Computed values

With DFT (r2SCAN), we obtain for calcium stannate (R-3) an E_f of -2.5 eV/atom.
Calculations on Sb4SiTe7 (P-3m1) with r2SCAN+D4 yield an E_f of -0.1 eV/atom.
With DFT (r2SCAN), we obtain for Li2MgNi2CuAs3 (Amm2) an E_f of -0.5 eV/atom.
Calculations on KBiO3 (Pn-3) with r2SCAN+rVV10 yield an E_f of -1.3 eV/atom.
Calculations on Al2F7 (R3m) with DFT (r2SCAN) yield an E_f of -3.4 eV/atom.
Calculations on Mg12Zn3TcTe16 (I-43m) with r2SCANh yield an E_f of -0.9 eV/atom.
With r2SCANh, we obtain for Rb4La4Ta6ReSbO28 (Cm) an E_f of -3.0 eV/atom.
Calculations on Sc4Zr2Cu8Be12Zn3 (C2/m) with DFT (r2SCAN) yield an E_f of -0.3 eV/atom.
With HSEsol, we obtain for Ag15Mg8InGe8Se32 (P2) an E_f of -0.5 eV/atom.
Calculations on Rb3VSe4 (Pnma) with r2SCAN+rVV10 yield an E_f of -1.3 eV/atom.
With DFT (r2SCAN), we obtain for CaCuN (P42/mmc) an E_f of -0.7 eV/atom.
Calculations on CdSeS (Pca21) with DFT (r2SCAN) yield an E_f of -0.5 eV/atom.
Calculations on TiTa2S9 (P21/m) with r2SCAN+rVV10 yield an E_f of -1.0 eV/atom.
Calculations on HfWO4 (Cmmm) with r2SCAN+U yield an E_f of -2.9 eV/atom.
Calculations on LaNiInH2 (Amm2) with DFT (r2SCAN) yield an E_f of -0.5 eV/atom.
With r2SCAN+rVV10, we obtain for NaTlF4 (P63mc) an E_f of -2.4 eV/atom.
With DFT (r2SCAN), we obtain for Ba2NiGe2 (Pbcm) an E_f of -0.6 eV/atom.
With DFT (r2SCAN), we obtain for GeSi2O6 (Pbcn) an E_f of -2.5 eV/atom.
With DFT (r2SCAN), we obtain for W2TeS3 (P3m1) an E_f of -0.6 eV/atom.
Calculations on Sr3GeS4 (Pmn21) with hybrid DFT (HSE06) yield an E_f of -1.8 eV/atom.
Calculations on Zr2SbN2 (P63/mmc) with DFT (r2SCAN) yield an E_f of -1.5 eV/atom.
Calculations on copper indium diselenide (P2/m) with r2SCAN+rVV10 yield an E_f of -0.5 eV/atom. When CuInSe2 (I-42d) is measured, the formation enthalpy is -200 kJ/mol.
Calculations on GeSi11C12 (R3m) with HSE06+D3 yield an E_f of -0.3 eV/atom.
Calculations on Sc4As3Se (Cmmm) with DFT (r2SCAN) yield an E_f of -1.7 eV/atom.